* HgK2SiSe4 [I-42m], +2.4% strain applied along the [001] axis: PBEsol (remark: without LO-TO splitting) maximum zone-center phonon frequency (no LO-TO splitting) 389 1/cm
* LuLa3O6 [P3m1], +1.2% strain applied along the [0001] axis: PBEsol lowest optical phonon frequency at Γ (imaginary shown as negative) 56.73 1/cm, mean high-frequency relative permittivity 4.830, long-wavelength refractive index n_∞ averaged over polarisation directions 2.198, birefringence Δn (n_e − n_o) -0.030
* GePb2Si2C4Sn [P1]: PET-MAD-S 1.6 (machine-learned potential) lowest optical phonon frequency at Γ (imaginary shown as negative) 85.32 1/cm
* SrHOI [P6_3mc], at 3 GPa: HLE17 calculated minimum direct band gap 5.213 eV
* ZnSc2Hf [P4/mmm], on the lattice of MgSc2Hf: r2SCAN calculated E_g 0.00 eV
* Al2Ga2PSb2As [C2]: r²SCAN-L calculated minimum direct band gap 1.178 eV
* Zr4CN [Cmmm], +2% biaxial (010) strain at constant perpendicular cell length: HSEsol lowest optical phonon frequency at Γ (imaginary shown as negative) 79.92 1/cm
* Cd3Mg2S4Se [Imm2]: WC calculated E_g 1.67 eV
* hexagonal-diamond Ge [P63/mmc], +1.5% shear strain between [0001] and [11-20]: r2SCAN mean nearest-neighbour (NN) spacing 2.448 Å, shortest Ge–neighbor distance in the first coordination shell 2.448 Å, longest Ge–X distance (X = first-shell neighbor) 2.469 Å
* LaIr3Cu2 [P6/mmm]: HSE06 (remark: doubtful: it includes the strain energy of another functional's geometry) ΔH_f -0.32 eV per atom
* SnSiGe2 [R3m], +3% biaxial strain in the (0001) plane, other dimensions held: HSE06 calculated E_g 0.00 eV
* Nb3Ta2Ti [P4/mmm], +1.5% strain applied along the [110] axis: CHGNet 0.3.0 (machine-learned potential) total energy per atom referenced to zero strain 0.579 meV per atom, uniaxial stress σ (positive in tension) 0.677 GPa
* B3N2P [I-4m2], +1.5% biaxial strain parallel to (110): GAM volume per atom 7.9 A^3/atom
* Zn2NaRbP2 [P4mm]: LDA ΔH_f -0.41 eV per atom
* TiMo2Si2C5 [P3m1]: HSE06 (remark: without LO-TO splitting) maximum zone-center phonon frequency (no LO-TO splitting) 812 1/cm
* MgY2Ni [Cmmm]: MACE-MPA-0 (machine-learned potential) volume per atom 23.6 A^3/atom